DFT results

Cu2MgSiTe3S [Cm] | r2SCAN+rVV10 shifted to the HSE06 gap | n(0): 2.84 | ε<sub>∞</sub>: 8.06 | real refractive index (589 nm): 3.29 | Δn (long-wavelength limit): 0.153 | Δn(589 nm): 0.291 | absorption threshold for vertical transitions at α = 1 μm⁻¹: 1.89 eV
Tl<sub>2</sub>PuBr<sub>2</sub>Cl<sub>4</sub> [C2/m] | r2SCAN+rVV10 | net magnetic moment μ: 0.44 μB per atom
VTe<sub>4</sub>O<sub>12</sub> [P1] | r²SCAN | magnitude of the spin contribution to the vanadium magnetic moment in the presence of SOC: 0.70 μB
Co<sub>3</sub>InSnS<sub>2</sub> [R-3m] | r²SCAN | g(E<sub>F</sub>): 0.14 per eV per atom